DFT results

According to BEEF-vdW, B2 PdIn has a volume per atom of 18.6 Å³ per atom. Measurements on ThS2 (Pnma) find a formation enthalpy of -627.6 kJ/mol (orthorhombic, 298 K). According to LAK, PbCl2-type thorium disulphide has a formation enthalpy of -2.34 eV atom⁻¹.